DFT results

Si(100)-(2×1), with one H on each dimer atom versus amorphous SiO2 with 4.1 OH per nm², initial uptake of Ge2H6 with no inhibitor, precursor at 10 Pa
functional: transition-state theory on rev-vdW-DF2//r2SCAN+rVV10 (no better than guessing on published processes)
remark: this method missed its lab check on sticking probabilities; first steps on ideal surfaces, not a film's selectivity; one patch of a glass that a learned potential made; the slab has a lower form; this approach missed its lab check on selectivity
log₁₀[r_uptake(H-terminated Si)/r_uptake(SiO2)] at 400 °C: -3.3
log₁₀[r_uptake(H-terminated Si)/r_uptake(SiO2)] at 500 °C: -2.7
log₁₀[r_uptake(H-terminated Si)/r_uptake(SiO2)] at 600 °C: -2.3